- near-interfacial O-DB (backed by 2 Al, H added) in the amorphous Al2O3/1L-WSe2 stack, 1.5 Å into the a-Al2O3 from interface 1: HSE06+D3(BJ) (remark: one site in one model; a lower structure may be missing; not checked against measurements) passivation reaction energy (negative if exothermic) exchanging atoms with H2 molecules (Fermi level at mid-gap of monolayer WSe2) -0.57 eV
- substitutional nitrogen impurity (N_O) in amorphous In-Ga-Zn-O of composition In:Ga:Zn = 3:2:1, at an O site with original bond lengths of 1.85 and 1.88 Å (Ga–O) and 2.20 Å (In–O): hybrid DFT (HSE06) (remark: a learned potential made the glass; not checked against measurements, and a related check on crystals missed; a single hole may be bound too weakly; one site in one model) transition level ε(1+/0) measured down from the CBM 0.82 eV, transition level ε(0/1-) measured down from the CBM 0.39 eV, transition level ε(1+/0) measured from the VBM 1.59 eV, transition level ε(0/1-) measured from the VBM 2.02 eV
- tetragonal pentamolybdenum trisilicide (Mo5Si3) in I4/mcm, Mo-Si divacancy: DFT (PBEsol) (remark: the same calculation in r2SCAN missed its lab check on diffusion in compounds; a lower path may exist) migration barrier perpendicular to the c axis 2.82 eV, activation energy for diffusion in the basal plane (formation + migration), stoichiometric crystal at 300 °C 5.65 eV, diffusion barrier within the basal plane with the lowest metastable state along the pathway as the energy zero 1.77 eV, activation energy for migration along [001] 1.95 eV, c-axis diffusion activation energy Q, E_f + E_m, stoichiometric composition at 300 °C 4.79 eV
- InGaZnO4 (amorphous, quench rate = 270 K/ps), In atom (bonded to 5 O; 2.72 Å from the defect) at interstitial H (charge -1; as H on metal; nearest metals Zn at 1.6 Å, Zn at 1.8 Å, In at 2.7 Å, Zn at 3.2 Å and Zn at 3.6 Å): HSE06 on r2SCAN geometries (remark: such values missed their lab check, which had only other elements; a learned potential made the glass; the structure isn't a minimum in HSE06; usually not the lowest form at this charge) indium-115 quadrupolar coupling C_Q 195 MHz
- amorphous Si3N4 with 4.3×10¹⁴ cm⁻² NH2 and 4.3×10¹⁴ cm⁻² NH, butyl(dimethylamino)dimethylsilane adsorbed, 2.33 nm² surface unit cell: optB88-vdW//r2SCAN+rVV10 (remark: not checked against measurements; one patch of a glass that a learned potential made; the slab has a lower form) molecular ΔE_ads (negative for binding) -1.04 eV
- reaction MoH2Cp2(g) + 2 SiH4(g) → MoSi2(s) + 5 C2H2(g) + 5 H2(g): ωB97M(2) with measured sublimation enthalpies and rev-vdW-DF2's formation energy of the solid (remark: the same calculation in ωB97M-V missed its lab check) 298 K reaction enthalpy 7.83 eV
- gas-phase reaction Ir(Me-amd)(C2H4)2 → Ir(Me-amd)(C2H4) + C2H4, Me-amd: N,N'-dimethylacetamidinato: a collision-limit estimate on ωB97M(2)//PBE0-D3(BJ) (remark: not checked against measurements) upper limit of log10 k∞ (k∞ in s⁻¹) at 200 °C -5.3, upper limit of log10 k∞ (k∞ in s⁻¹) at 300 °C -1.0, upper limit of log10 k∞ (k∞ in s⁻¹) at 400 °C 1.9
- wurtzite Al0.75Sc0.25N co-doped with Hf on 4.17% of cation sites and C on 4.17% of anion sites, fully relaxed Al34Sc12Hf2C2N46 supercell, one special quasi-random structure: hybrid DFT (HSE06) stiffened longitudinal acoustic velocity along c 8.59 km/s